Computed values

At the rigid-ion Morse (force field) level, Al3ScMg2O8 (space group R-3m) shows a c44 of 71.71 GPa, a polycrystalline Poisson's ratio ν (Hill average) of 0.322, a polycrystalline P-wave velocity of 9.190 km s⁻¹, a polycrystalline shear wave velocity of 4.708 km s⁻¹ and an elastic-constant Debye temperature T_D of 726.4 K.
At the PET-OMAD-S (machine-learned potential) level, Sn3Nb5 (space group I4/mcm) shows a c44 of 71.73 GPa, a polycrystalline Poisson's ratio ν (Hill average) of 0.281, a polycrystalline P-wave velocity of 5.429 km s⁻¹, a polycrystalline shear wave velocity of 2.998 km s⁻¹ and an elastic-constant Debye temperature T_D of 372.6 K.
According to PET-OMat-S (machine-learned potential), TiCrN2 (space group P4/mmm) has a c44 of 104.8 GPa, a polycrystalline Poisson's ratio ν (Hill average) of 0.243, a polycrystalline P-wave velocity of 8.246 km s⁻¹, a polycrystalline shear wave velocity of 4.806 km s⁻¹ and an elastic-constant Debye temperature T_D of 756.4 K.
At the PET-OMAD-S (machine-learned potential) level, Ge9Si (space group R3m) shows a c44 of 36.69 GPa, a polycrystalline Poisson's ratio ν (Hill average) of 0.246, an empirical-model Hv of 6.169 GPa, a polycrystalline P-wave velocity of 4.903 km s⁻¹, a polycrystalline shear wave velocity of 2.847 km s⁻¹ and an elastic-constant Debye temperature T_D of 333.4 K.